- GeSi2 (P3m1), -1.6% biaxial strain in the (11-20) plane: DFT (PBEsol) atomic volume 20.3 Å³/atom